When TeAsI (P3m1, #156) is calculated with rVV10, the bulk modulus is 29 GPa.
When RhCdIn (Imma) is calculated with DFT-PBEsol, the bulk modulus is 109 GPa.
When RbVSe$_{2}$ (I$\bar{4}$m2, #119) is calculated with DFT-PBEsol, the bulk modulus is 32 GPa.
When ZnLuGaSe$_{2}$STe (P1, #1) is calculated with DFT-PBEsol, the bulk modulus is 31 GPa.
We ran hybrid DFT (HSE06) on TaWRu4Pt2 (I4/mmm) and found that its bulk modulus is 334 GPa.
When Au$_{4}$Ca$_{4}$BiSb$_{3}$ (P$\bar{4}$3m, #215) is calculated with DFT-PBEsol, the bulk modulus is 64 GPa.
We ran rVV10 on Ge6 S1 Se1 Te4 (P3m1) and found that its bulk modulus is 35 GPa.
When Ru$_{2}$AlP (P4/mmm, #123) is calculated with PET-MAD-S 1.6 (machine-learned potential), the bulk modulus is 216 GPa.
We ran DFT-PBEsol on AlInGa4P4Sb2 (No. 5) and found that its bulk modulus is 68 GPa.
We ran DFT-PBEsol on InAl3O6 (R-3) and found that its bulk modulus is 182 GPa.
We ran PET-OMat-S (machine-learned potential) on Cd4MgHgSe5Te (Cm) and found that its bulk modulus is 42 GPa.
We ran DFT-PBEsol on GaVO$_{4}$ (C2/m, #12) and found that its bulk modulus is 159 GPa.
When Al$_{2}$NP (Pmc2$_{1}$, #26) is calculated with PET-MAD-S 1.6+D3(BJ) (machine-learned potential), the bulk modulus is 135 GPa.
When TiRhSn (P6$_{3}$/mmc, #194) is calculated with PET-OMAD-S (machine-learned potential), the bulk modulus is 159 GPa.
We ran DFT-PBEsol on VIrGe (F$\bar{4}$3m, #216) and found that its bulk modulus is 205 GPa.
We ran MACE-MPA-0+D3(BJ) (machine-learned potential) on Sc$_{2}$SiGeTe$_{6}$ (R3, #146) and found that its bulk modulus is 29 GPa.
When Cd$_{7}$ZnSe$_{8}$ (P3m1, #156) is calculated with Stillinger-Weber (force field), the bulk modulus is 55 GPa.
When Cd$_{4}$STe$_{3}$ (I$\bar{4}$2m, #121) is calculated with PET-MAD-S 1.6 (machine-learned potential), the bulk modulus is 42 GPa.
When LaPtAl3 (I4mm) is calculated with DFT-PBEsol, the bulk modulus is 98 GPa.
We ran PET-OMat-S+D3(BJ) (machine-learned potential) on InGa5BSb7 (R3m) and found that its bulk modulus is 52 GPa.
When Zr3NiCu2Al3 (P-62m) is calculated with EAM (force field), the bulk modulus is 119 GPa.
When CuGaSnTe4 (I-4) is calculated with MACE-MPA-0 (machine-learned potential), the bulk modulus is 28 GPa.
When HfAu$_{4}$Al (Cmmm, #65) is calculated with DFT-PBEsol, the bulk modulus is 169 GPa.
When Hf2Ta2CN3 (P3m1) is calculated with DFT-PBEsol, the bulk modulus is 307 GPa.
When VRuIrPt (Pmmm) is calculated with MACE-MPA-0 (machine-learned potential), the bulk modulus is 306 GPa.
We ran PET-OMat-S (machine-learned potential) on Mg$_{2}$CdZn$_{2}$S$_{5}$ (R3m, #160) and found that its bulk modulus is 59 GPa.
We ran DFT-PBEsol on Ca$_{2}$La$_{4}$Hf$_{2}$ON (I4/mmm, #139) and found that its bulk modulus is 62 GPa.
We ran DFT-PBEsol on Y2Sc4In2PN (I4/mmm) and found that its bulk modulus is 87 GPa.
When Na2SrPbI6 (R3) is calculated with MACE-MPA-0 (machine-learned potential), the bulk modulus is 15 GPa.
When TaW$_{2}$Mo (Imm2, #44) is calculated with MACE-MPA-0 (machine-learned potential), the bulk modulus is 329 GPa.
We ran PET-OMAD-S (machine-learned potential) on HfGe$_{3}$O$_{8}$ (Cmmm, #65) and found that its bulk modulus is 220 GPa.
We ran DFT-PBEsol on Co$_{2}$SbAsS$_{2}$ (P2$_{1}$, #4) and found that its bulk modulus is 146 GPa.